When Li1 Mo1 S2 (P-1, no. 2) is calculated with r2SCAN, the electrons per atom (filled shells, Mo 4d) is 5.2, the band centre from the valence band top (filled shells, Mo 4d) is -2.97 eV, the electrons per atom (filled shells, S 3p) is 4.6 and the band centre from the valence band top (filled shells, S 3p) is -4.05 eV.
We ran r2SCAN+rVV10 on Cd1 Cl4 Cs1 Rb1 (I4mm, no. 107) and found that its quadrupole coupling size (Rb) is 2.44 MHz, its highest NQR line (Rb) is 1.22 MHz, its field gradient Vzz (Cd) is -3.63 ×10²¹ V/m² and its field gradient's asymmetry (Cd) is 0.00.
When Ca2Ir4ZnAs3 (P-4m2) is calculated with r2SCAN, the permittivity at 633 nm (ε1) is 0.20 and the permittivity at 633 nm (ε2) is 21.
When Cr4 Pd1 Rh1 (F-43m, no. 216) is calculated with r2SCAN, the plasma frequency is 2.30 eV, the rms Fermi velocity is 1.87 ×10⁵ m/s and the resistivity times mean free path is 19.0 ×10⁻¹⁶ Ω m².